First-principles data

Formula & Space group & System & Method & Remark & Result \\
\hline
Ba$_{2}$Zn & - & (110) film, ~12 Å thick, outermost Ba replaced by Hf & HSE06 hybrid DFT & - & density of states within about 0.2 eV of the Fermi level 0.678 states/eV per atom \\
HfZr$_{3}$Nb & - & (010) film, ca. 14 Å thick, in the ordered crystal's own setting & DFT (PBEsol) & - & density of states within about 0.2 eV of the Fermi level 1.353 states/eV per atom \\
Co$_{8}$Al & I4/mmm, no. 139 & (100) face, t$_{film}$ = 11.1 Å & BLYP & - & density of states within about 0.2 eV of the Fermi level 1.163 states/eV per atom; spin polarisation near the Fermi level -67.45 %; largest spin moment on one atom 1.842 μB \\
RhCoZnSn & F$\bar{4}$3m, no. 216 & - & MS-B86bl & - & density of states within about 0.2 eV of the Fermi level 0.434 states/eV per atom; mean Fermi velocity 6.254 10⁵ m/s; spin polarisation near the Fermi level 12.93 %; largest spin moment on one atom 1.162 μB \\
CoPdSb$_{2}$ & P$\bar{3}$m1, no. 164 & (10$\bar{1}$0) face, t$_{film}$ = 17.1 Å & rev-vdW-DF2 & - & density of states within about 0.2 eV of the Fermi level 0.648 states/eV per atom \\
In$_{2}$GaTe$_{2}$Se & I4mm, no. 107 & (100) face, t$_{film}$ = 8.4 Å & r2SCAN+D4 & - & density of states within about 0.2 eV of the Fermi level 0.338 states/eV per atom \\
Ti$_{3}$MoCo$_{2}$Si$_{3}$ & Amm2, no. 38 & (010) face, t$_{film}$ = 5.4 Å & r2SCAN meta-GGA & - & density of states within about 0.2 eV of the Fermi level 0.617 states/eV per atom; spin polarisation near the Fermi level 19.04 %; largest spin moment on one atom 1.581 μB \\
Ta$_{5}$Ru & - & (010) film, roughly 14 Å in thickness, corresponding to a {110} face of the cubic parent & DFT-LDA & - & density of states within about 0.2 eV of the Fermi level 0.863 states/eV per atom \\
Sc$_{4}$Pt$_{3}$Ga & R$\bar{3}$m, no. 166 & - & r2SCAN+SOC & - & density of states within about 0.2 eV of the Fermi level 0.532 states/eV per atom \\
Ag$_{4}$ZnIn$_{2}$ & C2/m, no. 12 & - & WC & - & density of states within about 0.2 eV of the Fermi level 0.306 states/eV per atom \\
TiRhCu$_{2}$ & I4/mmm, no. 139 & (100) face, t$_{film}$ = 7.1 Å & rMS-RPBEl & - & density of states within about 0.2 eV of the Fermi level 0.628 states/eV per atom \\
Hf$_{5}$TaFe$_{4}$ & P4/mmm, no. 123 & (110) face, t$_{film}$ = 8.8 Å & BEEF-vdW & - & density of states within about 0.2 eV of the Fermi level 0.926 states/eV per atom \\
BaGa$_{2}$Al$_{4}$ & - & (110) film, ≈9-Å-thick layer with the outermost Ga substituted by In, indices in the ordered crystal's lattice basis & optB88-vdW & doubtful & density of states within about 0.2 eV of the Fermi level 0.379 states/eV per atom \\
Ta$_{3}$MoGa$_{2}$C$_{2}$ & P3m1, no. 156 & (11$\bar{2}$0) face, t$_{film}$ = 4.6 Å & DFT (PBEsol) & - & density of states within about 0.2 eV of the Fermi level 0.582 states/eV per atom \\
Zr$_{3}$NbN$_{3}$ & Cmcm, no. 63 & (010) face, t$_{film}$ = 9.0 Å & r2SCAN meta-GGA & - & density of states within about 0.2 eV of the Fermi level 0.512 states/eV per atom \\
HfNbSn & I4/mmm, no. 139 & (001) face, t$_{film}$ = 22.7 Å & r2SCAN+rVV10 & - & density of states within about 0.2 eV of the Fermi level 0.432 states/eV per atom \\
VMo$_{5}$ & Cmmm, no. 65 & (100) face, t$_{film}$ = 8.8 Å & DFT-LDA & doubtful & density of states within about 0.2 eV of the Fermi level 0.823 states/eV per atom \\
BaLaBi & I4/mmm, no. 139 & (100) face, t$_{film}$ = 9.9 Å & DFT (PBEsol) & - & density of states within about 0.2 eV of the Fermi level 1.274 states/eV per atom \\
SrMnRhGe$_{2}$ & I$\bar{4}$m2, no. 119 & (100) face, t$_{film}$ = 8.2 Å & DFT (PBEsol) & - & density of states within about 0.2 eV of the Fermi level 0.559 states/eV per atom; spin polarisation near the Fermi level -0.91 %; largest spin moment on one atom 3.239 μB \\
MgLaPt & P4/nmm & (100) surface, 6.3 Å film & DFT (PBEsol) & - & density of states within about 0.2 eV of the Fermi level 0.975 states/eV per atom \\
Sc$_{3}$Rh$_{2}$ & - & (0001) film, ~11 Å thick, outermost Sc replaced by Lu & r2SCAN meta-GGA & - & density of states within about 0.2 eV of the Fermi level 0.752 states/eV per atom \\
Pt$_{3}$Au$_{2}$Cu$_{4}$ & C2/m, no. 12 & (100) face, t$_{film}$ = 8.0 Å & rev-vdW-DF2 & - & density of states within about 0.2 eV of the Fermi level 0.634 states/eV per atom \\
TaNbC$_{2}$ & P4/nmm, no. 129 & (100) face, t$_{film}$ = 7.9 Å & r2SCAN+SOC & - & density of states within about 0.2 eV of the Fermi level 0.398 states/eV per atom \\
ScMoB$_{2}$ & Amm2, no. 38 & (010) face, t$_{film}$ = 4.9 Å & HSE06 hybrid DFT & - & density of states within about 0.2 eV of the Fermi level 0.623 states/eV per atom \\